Simulation summary

DFT-PBEsol predicts that Mo3Ni2 (C2/m) has a calculated band gap of 0.00 eV. HISS gives Cu₃Au₃Ti₂ZrHf₃ (Cmm2) (-1.2% uniaxial strain parallel to [001]) a calculated band gap of 0.00 eV. OFR2 predicts that InCuNiTi (F4̄3m) has an atomic volume of 14.2 Å^3/atom. DFT-HSE06 predicts that ZnMgSe₂ (R3̄m) ((101̄0) in-plane biaxial strain of -3.6%, no out-of-plane cell relaxation) has a calculated band gap of 1.15 eV. PET-OMat-S (machine-learned potential) predicts that Ni₃Rh (I4/mmm) has an elastic stiffness c44 of 126.8 GPa, a ν (Hill average) of 0.302, a vL (polycrystal) of 5.706 km s⁻¹, a transverse wave speed cT in a polycrystalline solid of 3.038 km s⁻¹ and a θD from elastic constants of 444.7 K. DFT-PBEsol predicts that Na2ZrO3 (C2/c) (on the lattice of Na2TiO3) (remark: without LO-TO splitting) has an ω_max(Γ) of 759 cm^-1. DD-r2SCANH predicts that HgCd₂Te₃ (Imm2) has a calculated band gap of 1.07 eV. DFT-r2SCAN predicts that SnZn₂Se₄ (I4̄2m) has a me* of 0.18 m₀. r2SCAN+SOC gives InAu₃Sc₄ (R3̄m) (at 4.5 GPa) an atomic volume of 19.2 Å^3/atom. rVV10 gives SnMnSr (P4/nmm) a highest Γ-point phonon frequency of the simulation cell of 184.8 cm^-1 and a largest atomic spin magnetic moment of 3.815 Bohr magnetons. PET-OMAD-S (machine-learned potential) gives AlSc₆N₇ (Immm) ((001) biaxial strain, ε = +0.8%) an E_strain of 2.009 meV/atom and a mean biaxial stress (tension positive) of 3.634 GPa. DFT-r2SCAN predicts that SnGe₉ (I4̄m2) has an atomic volume of 24.0 Å^3/atom.